Computed values

Calculations on thermal ALD of Mo5Si3 from the heteroleptic molybdenum precursor Mo((CH3)3CN)2(N(CH3)2)2 and the co-reactant SiH3Cl on Si-terminated Mo5Si3(110) (doses: 10 Pa for 2 s then 100 Pa for 10 s, with 5 s purges) with a mean-field microkinetic model on r2SCAN+rVV10//rev-vdW-DF2 (worse than guessing on published processes) (remark: this model missed its lab check; growth from the precursor alone may be false; the model has no sink for the precursor's carbon, so any that stays limits growth; some by-products' volatility is assumed; saturation is unsure, as dense layers rebuild the surface; no growth of Mo5Si3, with solid C favoured; that may be false, as this functional puts deposition too far uphill; not yet steady) yield a net number of Mo atoms deposited per unit area per cycle at 300 °C of 0.0096 atoms/nm² and a net number of Si atoms deposited per unit area per cycle at 300 °C of 0.028 atoms/nm².
With a mean-field microkinetic model on optB88-vdW//rev-vdW-DF2 (worse than guessing on published processes), we obtain for thermal ALD of MoSi2 on Mo/Si-terminated tetragonal MoSi2(110) from Mo(PF3)6, then SiH3Cl (doses: 10 Pa for 2 s then 100 Pa for 10 s, with 5 s purges) (remark: this model missed its lab check; no growth of MoSi2; that may be false, as this functional puts deposition too far uphill) a net number of Mo atoms deposited per unit area per cycle at 100 °C of 0.00 atoms/nm², a net number of Si atoms deposited per unit area per cycle at 100 °C of 0.00 atoms/nm², a net number of Mo atoms deposited per unit area per cycle at 200 °C of 0.00 atoms/nm², a net number of Si atoms deposited per unit area per cycle at 200 °C of 0.00 atoms/nm², a net number of Mo atoms deposited per unit area per cycle at 300 °C of 0.00 atoms/nm² and a net number of Si atoms deposited per unit area per cycle at 300 °C of 0.00 atoms/nm².
Calculations on Mo growth on Mo(111) by thermal ALD, half-cycle A: Mo(CO)6, half-cycle B: N2H4 (doses: 10 Pa for 2 s then 100 Pa for 10 s, with 5 s purges) with a mean-field microkinetic model on optB88-vdW//rev-vdW-DF2 (worse than guessing on published processes) (remark: this model missed its lab check; the model has no sink for the precursor's carbon, so any that stays limits growth; saturation is unsure, as dense layers rebuild the surface; unlimited, CVD-like growth from an endless supply of gas, with solid C favoured; the precursor alone deposits more if its residues can form a compound) yield a net number of Mo atoms deposited per unit area per cycle at 300 °C of 4600 atoms/nm² and a net number of Mo atoms deposited per unit area per cycle at 400 °C of 15000 atoms/nm².